Calculated properties

At the MACE-MPA-0 (machine-learned potential) level, IrSr2Ge in R3m, #160 shows a bulk modulus of 29 GPa.
At the vdW-DF-cx level, C7H4NiO2S7 in C2/c, #15 (pressure: 2 GPa) shows an electron effective mass of 2.28 mₑ.
According to PBEsol, Zn4FeHf5 in P4/mmm, #123 has a bulk modulus of 133 GPa.
According to PBEsol, Na9PTe3 in Pm-3m, #221 has an electron effective mass of 0.18 mₑ.